Relaxed structures from a DFT study of Si on As's site next to a vacancy of As in GaAs (F-43m)

They can include metastable forms and reference structures, such as a clean host or a free molecule. Learned potentials proposed many of the starting structures, and made any amorphous part.

A periodic cell (As106Ga108Si, charge -1, net moment 1 μB), relaxed in HSE06:
215
Lattice="0 0 -17.0037 17.0042 0 0 0 -17.0043 0" pbc="T T T"
Ga 16.985 -16.976 -16.987
Ga 14.162 -14.163 -16.997
Ga 8.536 -14.139 -16.969
Ga 5.674 -11.351 -16.986
Ga 11.347 -11.322 -16.999
Ga 17 -11.334 -16.999
Ga 8.496 -8.502 -17.002
As 4.316 -1.224 -15.787
As 1.446 -15.558 -15.637
As 7.076 -15.562 -15.627
As 12.752 -15.585 -15.582
As 4.234 -12.781 -15.62
As 9.953 -12.731 -15.564
As 15.582 -12.747 -15.583
As 1.418 -9.918 -15.587
As 7.085 -9.917 -15.58
As 12.761 -9.902 -15.582
As 4.253 -7.085 -15.586
As 9.911 -7.076 -15.587
As 15.602 -7.071 -15.588
As 1.444 -4.219 -15.602
As 7.079 -4.231 -15.602
As 12.75 -4.248 -15.587
As 9.923 -1.41 -15.589
As 15.584 -1.414 -15.583
Ga 5.652 -2.723 -14.284
Ga 2.859 -16.992 -14.24
Ga 8.481 -16.993 -14.201
Ga 14.171 -17 -14.166
Ga 0.018 -14.165 -14.191
Ga 5.672 -14.158 -14.192
Ga 11.347 -14.166 -14.155
Ga 2.836 -11.352 -14.187
Ga 8.506 -11.329 -14.163
Ga 14.171 -11.329 -14.162
Ga 0.01 -8.495 -14.169
Ga 5.666 -8.501 -14.167
Ga 11.332 -8.492 -14.168
Ga 8.488 -5.652 -14.174
Ga 14.176 -5.661 -14.172
Ga 2.844 -5.649 -14.178
Ga 0.016 -2.825 -14.175
Ga 11.334 -2.827 -14.171
As 4.253 -15.581 -12.776
As 9.905 -15.582 -12.766
As 15.598 -15.581 -12.761
As 1.42 -12.754 -12.756
As 7.084 -12.749 -12.757
As 4.249 -9.924 -12.759
As 1.429 -7.074 -12.755
As 7.081 -7.077 -12.753
As 12.757 -7.079 -12.753
As 4.269 -4.191 -12.811
As 9.914 -4.245 -12.756
As 15.597 -4.244 -12.759
As 1.447 -1.398 -12.786
As 7.074 -1.4 -12.775
As 12.752 -1.413 -12.753
As 12.761 -12.748 -12.736
As 9.92 -9.911 -12.744
As 15.595 -9.913 -12.748
Ga 0.023 -16.998 -11.355
Ga 5.661 -5.638 -11.358
Ga 2.846 -2.821 -11.354
Ga 5.661 -16.994 -11.345
Ga 11.326 -16.999 -11.346
Ga 2.844 -14.173 -11.343
Ga 8.494 -14.17 -11.338
Ga 14.182 -14.168 -11.326
Ga 0.01 -11.335 -11.332
Ga 5.666 -11.336 -11.337
Ga 11.331 -11.335 -11.324
Ga 2.841 -8.499 -11.333
Ga 8.495 -8.497 -11.329
Ga 14.172 -8.499 -11.334
Ga 0.008 -5.662 -11.337
Ga 11.334 -5.664 -11.338
Ga 8.486 -2.827 -11.349
Ga 14.175 -2.829 -11.342
As 1.428 -15.587 -9.92
As 7.081 -15.586 -9.919
As 12.743 -15.584 -9.921
As 4.253 -12.752 -9.919
As 9.907 -12.754 -9.91
As 15.601 -12.753 -9.907
As 1.429 -9.921 -9.91
As 7.08 -9.923 -9.912
As 12.755 -9.918 -9.914
As 4.261 -7.082 -9.917
As 9.919 -7.083 -9.918
As 15.594 -7.083 -9.92
As 1.43 -4.244 -9.929
As 7.077 -4.242 -9.92
As 12.757 -4.25 -9.925
As 4.254 -1.411 -9.918
As 9.913 -1.414 -9.931
As 15.602 -1.412 -9.938
Ga 2.84 -17 -8.488
Ga 0.023 -14.171 -8.489
Ga 5.66 -14.176 -8.495
Ga 11.319 -14.174 -8.489
Ga 2.843 -11.344 -8.483
Ga 8.484 -11.345 -8.482
Ga 14.173 -11.338 -8.496
Ga 0.007 -8.502 -8.499
Ga 5.66 -8.527 -8.474
Ga 11.332 -8.505 -8.498
Ga 2.844 -5.659 -8.497
Ga 8.493 -5.672 -8.505
Ga 14.172 -5.669 -8.504
Ga 0.008 -2.828 -8.509
Ga 5.668 -2.825 -8.486
Ga 11.33 -2.836 -8.513
Ga 8.498 -0.004 -8.502
Ga 14.175 -0.001 -8.521
As 4.264 -15.591 -7.074
As 9.897 -15.589 -7.065
As 15.579 -15.582 -7.095
As 1.443 -12.767 -7.055
As 7.073 -12.771 -7.059
As 12.745 -12.753 -7.084
As 9.911 -9.923 -7.08
As 15.594 -9.922 -7.082
As 1.429 -7.089 -7.085
As 7.077 -7.089 -7.079
As 12.755 -7.089 -7.085
As 9.916 -4.256 -7.091
As 15.595 -4.255 -7.093
As 4.238 -4.234 -7.069
As 1.419 -1.426 -7.084
As 7.088 -1.403 -7.081
As 12.76 -1.42 -7.104
As 4.268 -9.976 -7.026
Ga 14.166 -14.168 -5.668
Ga 0.014 -11.338 -5.663
Ga 11.327 -11.34 -5.661
Ga 2.844 -8.514 -5.662
Ga 8.483 -8.519 -5.66
Ga 14.171 -8.508 -5.665
Ga 0.006 -5.674 -5.667
Ga 5.668 -5.654 -5.663
Ga 11.328 -5.679 -5.671
Ga 8.496 -2.838 -5.674
Ga 14.168 -2.843 -5.679
Ga 11.345 -0.004 -5.682
Ga 16.989 -0.01 -5.689
Ga 2.88 -14.176 -5.62
Ga 8.469 -14.182 -5.615
Ga 5.645 -11.453 -5.553
Ga 2.864 -2.777 -5.608
Ga 5.655 -0.017 -5.626
As 1.372 -15.56 -4.251
As 12.75 -15.587 -4.254
As 15.578 -12.744 -4.256
As 9.911 -7.098 -4.25
As 15.596 -7.099 -4.251
As 1.418 -4.252 -4.261
As 12.757 -4.266 -4.257
As 9.949 -1.436 -4.274
As 15.578 -1.422 -4.258
As 7.055 -15.602 -4.191
As 9.916 -12.759 -4.239
As 1.441 -9.939 -4.242
As 7.069 -9.944 -4.233
As 12.746 -9.92 -4.249
As 4.254 -7.084 -4.248
As 7.089 -4.249 -4.242
Si 4.315 -1.414 -4.248
As 4.316 -12.955 -4.046
Ga 2.663 -0.227 -3.066
Ga 5.655 -2.801 -2.853
Ga 8.525 -0.032 -2.868
Ga 11.332 -14.179 -2.823
Ga 16.977 -14.148 -2.814
Ga 2.853 -11.393 -2.838
Ga 8.464 -11.383 -2.82
Ga 14.167 -11.331 -2.833
Ga 0.017 -8.515 -2.831
Ga 5.658 -8.511 -2.822
Ga 11.318 -8.519 -2.83
Ga 2.839 -5.658 -2.832
Ga 8.499 -5.669 -2.839
Ga 14.17 -5.686 -2.838
Ga 16.99 -2.854 -2.847
Ga 11.344 -2.846 -2.839
Ga 14.163 -0.004 -2.839
Ga 5.602 -14.596 -2.386
As 9.91 -15.589 -1.417
As 15.566 -15.583 -1.416
As 1.407 -12.754 -1.409
As 7.053 -12.812 -1.382
As 12.751 -12.748 -1.416
As 4.25 -9.941 -1.413
As 9.895 -9.942 -1.412
As 15.585 -9.914 -1.416
As 1.426 -7.086 -1.418
As 7.082 -7.086 -1.417
As 12.74 -7.09 -1.416
As 15.579 -4.259 -1.414
As 4.266 -4.246 -1.422
As 9.912 -4.244 -1.421
As 1.377 -1.414 -1.393
As 7.099 -1.405 -1.44
As 12.75 -1.419 -1.418
Ga 5.68 -16.648 -0.389
Ga 2.934 -14.253 -0.162
Ga 11.333 -16.995 -0.006
Ga 2.843 -8.51 -0.004
Ga 14.178 -8.488 0
Ga 0.024 -5.655 -0.002
Ga 5.663 -5.664 -0.003
Ga 11.328 -5.66 -0.004
Ga 2.88 -2.792 -0.014
Ga 8.496 -2.808 -0.007
Ga 14.169 -2.83 0.001
